First-principles data

grossite (monocalcium dialuminate), substitutional Mg on the Al site, 8f site at (0.12, 0.44, 0.74), most favorable growth conditions for the defect by r²SCAN with HSE06 band edges (remark: further charges may be stable) => formation energy E_f of the defect with charge 0 for a Fermi level at the top of the valence band 1.70 eV, formation energy E_f of the defect with charge -1 for a Fermi level at the top of the valence band 3.57 eV